Calculated properties

Task: estimate the transition-state theory on r2SCAN+rVV10 result for (cyclopentadienyl)tris(dimethylamido)hafnium adsorbed on a full inhibitor layer of benzotriazole (bound by benzotriazole + OH* → C6H4N3* + H2O; 2.1 per nm²) on amorphous SiO2 with 4.1 OH per nm² (1.45 nm² cell) (remark: not checked against measurements; one patch of a glass that a learned potential made; the slab has a lower form; with estimated vibrations).
Answer: molecular desorption activation energy from the local Arrhenius slope at 250 °C 0.87 eV, log₁₀ of the Arrhenius prefactor for desorption of the intact molecule, in s⁻¹, at 250 °C 19.1, decadic logarithm of the molecular desorption rate constant in s⁻¹ at 150 °C 8.8, decadic logarithm of the molecular desorption rate constant in s⁻¹ at 250 °C 10.8 and decadic logarithm of the molecular desorption rate constant in s⁻¹ at 350 °C 12.1